Calculated properties

When HfCl4 adsorbed on a full inhibitor layer of bis(dimethylamino)dimethylsilane (bound by SiMe2(NMe2)2 → SiC6H17N2* + ½ H2; 1.9 per nm²), less one molecule per cell, on clean Ru(0001) (in-plane cell area 1.57 nm²) is calculated with rev-vdW-DF2//r2SCAN+rVV10 (remark: not checked against measurements), the E_ads of the molecule (negative = bound) is -2.64 eV.
We ran r2SCAN+rVV10 on MoO2Cl2 adsorbed on a full inhibitor layer of pyrrole (bound by pyrrole + OH* → C4H4N* + H2O; 2.7 per nm²) on amorphous Al2O3 with 7.2 OH/nm² (in-plane cell area 1.11 nm²) (remark: not checked against measurements; one patch of a glass that a learned potential made; the slab has a lower form) and found that its E_ads of the molecule (negative = bound) is -1.06 eV.
We ran ωB97M-V//r2SCAN+rVV10 on WF6 adsorbed on a full inhibitor layer of acetic acid (bound by AcOH + OH* → C2H3O2* + H2O; 3.4 per nm²) on amorphous SiO2 with 4.1 OH/nm² (in-plane cell area 1.45 nm²) (remark: not checked against measurements; one patch of a glass that a learned potential made; the slab has a lower form) and found that its E_ads of the molecule (negative = bound) is -0.43 eV.
We ran ωB97M-V//r2SCAN+rVV10 on methoxytrimethylsilane adsorbed on amorphous HfO2 with 6.7 OH/nm² (in-plane cell area 1.19 nm²) (remark: not checked against measurements; one patch of a glass that a learned potential made) and found that its E_ads of the molecule (negative = bound) is -1.41 eV.